Computed values

WAl12 (Im-3, cubic), La on the W site, site fraction 1/4 by DFT-PBEsol => ΔE_sub 3.38 eV
high-temperature hexagonal barium monoaluminate, As on the O site (5-fold site), site fraction 1/24 by DFT-HSE06 (remark: doubtful: it includes the strain energy of another functional's geometry) => ΔE_sub 6.94 eV
Sc2PbHfO6 (R3, rhombohedral), Mn on the Sc site (site 2 of 2), site fraction 1/8 by DFT-r2SCAN (remark: doubtful) => ΔE_sub 5.08 eV
BaV3O8 (P21/m, monoclinic), La on the Ba site, site fraction 1/4 by DFT-r2SCAN => ΔE_sub -0.12 eV
rhombohedral vanadium trioxide, S on the O site, site fraction 1/24 by DFT-r2SCAN (remark: doubtful: the cells may be in different spin or electronic states, so their differences needn't come from the stated change) => ΔE_sub 4.28 eV
Hf2Ti3C4 (C2/m, monoclinic), B on the C site (next to 1 Hf and 5 Ti), site fraction 1/12 by DFT-r2SCAN => ΔE_sub 1.32 eV
Ru2Al3 (I4/mmm, tetragonal), Cr on the Al site (next to 6 Al and 8 Ru), site fraction 1/15 by rev-vdW-DF2 (remark: doubtful: it includes the strain energy of another functional's geometry) => ΔE_sub 1.71 eV
BaMgAg2In2 (C2/m), Rb substituting for Ba, 1 in 4 by PET-OMAD-S (machine-learned potential) => ΔE_sub 1.29 eV
chromium selenide bromide, S on the Se site in a sheet, site fraction 1/12 by DFT-PBEsol => ΔE_sub -0.38 eV
B1 indium(III) arsenide, Cd on the In site, site fraction 1/16 by DFT-PBEsol => ΔE_sub 0.38 eV
ordered Sn0.25Ge0.25Si0.5O2 (P-4, tetragonal), H on the O site (next to 1 Si), site fraction 1/16 by DFT-PBEsol => ΔE_sub 4.21 eV
Pb2SnSe2Te (P-3m1), Bi substituting for Te, 1 in 4 by DFT (LDA) (remark: doubtful: it includes the strain energy of another functional's geometry) => ΔE_sub 1.23 eV